1. InGaZnO₄:Ge (R3m) at a doping concentration of 7.7×10²⁰ cm⁻³ (6.25% of Ga replaced), crystal with separate Ga and Zn layers, neutral dopants in a periodic supercell, undoped r2SCAN lattice parameters, without SOC: LAK on r²SCAN geometries (remark: not checked against measurements) v_doped/v_undoped (band velocity at the Fermi surface, supercell folding corrected) 1.01, spectral weight of the band crossing EF after unfolding 98 %, Ge-projected weight of the band at EF 2.1 %, contribution of the replaced host atom to the band at the Fermi surface before doping 1.0 %
2. freestanding (001)-oriented HfO₂ thin film 2 cation layers thick, cut from the ferroelectric orthorhombic Pca2_1 phase, polarization along c, per 26 Å² cell: 2 H₂O on each side, 1 H⁺ removed from the positive side and added to the negative side: one-shot HSE06 on r²SCAN+rVV10 orbitals and geometries (remark: not checked against measurements; sensitive to the arrangement of H; the k-mesh can miss a band edge) ionization energy at the positive polar face 6.74 eV, E_vac − E_VBM at the negative polar surface 6.89 eV, electron affinity χ of the positively poled surface 0.75 eV, electron affinity χ of the negatively poled surface 0.90 eV, calculated band gap (counting any surface states) 5.99 eV
3. gaseous Ir(acac)(cod)⁺, cation of: (acetylacetonato)(1,5-cyclooctadiene)iridium: ωB97M-V//ωB97X-D3(BJ) spin multiplicity of the ground state 2
4. bare molybdenum(110), H2O adsorbed on a full inhibitor layer of butylphosphonic acid (bound by BuPO3H2 → PC4H10O3* + ½ H2; 5.9 per nm²), lateral cell area: 1.54 nm²: RPBE//r²SCAN+rVV10 (remark: r2SCAN+rVV10 missed its lab check on layers' densities and losses; includes a rearrangement of the surface) adsorption energy of the intact molecule, negative when bound 0.13 eV
5. elemental silicon, Pt_Si-N_Si pair, charge state 0, total spin 1/2, approximate point group C1: PBEsol on HSE06 geometries (remark: this charge is never the stable one) summed spin population Σρ(N) 0.02 electrons, summed spin population Σρ(Pt) 0.19 electrons, summed spin population Σρ(Si) 0.79 electrons
6. the reaction SiClCH2CHCH2* → SiCH2CHCH2* + Cl* on Si-terminated CoSi2(111): rev-vdW-DF2 (remark: not checked against measurements) reaction energy with each species adsorbed separately 0.17 eV
7. anatase TiO₂ (001), hydroxylated with 4.7 terminal OH per nm², at a HF coverage of 4.7 per nm², removal of one surface atom as H2O(g), lateral cell area of 1.28 nm²: HSE06//r²SCAN+rVV10 (remark: not checked against measurements; a rebuilt layer, which a real surface needn't reach; an upper bound) minimum removal energy over the sites sampled, any ligands coming from the surface 0.78 eV
8. non-crystalline AlF₃, reaction Al(CH3)2* + F* + Al(CH3)3(g) → Al(CH3)3* + AlF(CH3)2(g) at a top Al atom (originally bonded to 5 F), lateral cell area of 1.39 nm²: rev-vdW-DF2//r²SCAN+rVV10 (remark: not checked against measurements; a state may be metastable; one site of one small amorphous model) reaction energy of the ligand uptake step 0.77 eV
9. Al₀.₆₇Sc₀.₃₃N in the zinc blende structure with beryllium occupying 18.8% of the cation sites and compensating vacancies at 6.25% of the nitrogen sites, relaxed lattice parameters and positions (zero stress), one Al₂₃Sc₁₆Be₉N₄₅ SQS, no configurational averaging: r2SCAN (remark: not checked against measurements) energy relative to the wurtzite phase 105.4 meV per formula unit
10. In-Zn-O in the amorphous phase (In:Zn at. ratio 1:1), O atom (bonded to 4 Zn; 2.84 Å from the defect) at an O vacancy holding one H (charge +1; as H on metal; the missing O was bonded to 1 In and 3 Zn; nearest metals Zn at 1.9 Å, Zn at 2.0 Å, Zn at 2.1 Å, Zn at 2.7 Å and In at 3.0 Å): r2SCAN (remark: such values missed their lab check; a learned potential made the glass; includes a lasting rearrangement of the glass) ¹⁷O quadrupolar coupling constant C_Q -2.06 MHz, ηQ 0.59
11. elementary step CH₃CCH₃* + * → CH₃CCH₂* + H* on NiSi₂(111) with Si termination: harmonic transition-state theory on RPBE//rev-vdW-DF2 base-10 logarithm of the forward reaction rate constant in s⁻¹ at 200 °C 11.1, base-10 logarithm of the forward reaction rate constant in s⁻¹ at 300 °C 11.6, base-10 logarithm of the forward reaction rate constant in s⁻¹ at 400 °C 11.9, log10 of the reverse reaction rate per site in s⁻¹ at unit coverages and 300 °C 6.3
12. O/TiN(111) (1 ML in bulk-continuation N sites, 1/3 of the O present as OH), O atom (in HO2; bonded to H and O, and to Ti of the surface) of reacted O2 (turned into HO2 (with H from the slab, on Ti)), 1.08 nm⁻² coverage: RPBE ΔSCF on r²SCAN+rVV10 geometries (remark: not checked against measurements; an idealized termination; other products may be lower) shift in O 1s core ionisation energy (binding energy plus adsorbate-free surface work function) relative to oxygen attached to 2 H in H₂O gas -3.36 eV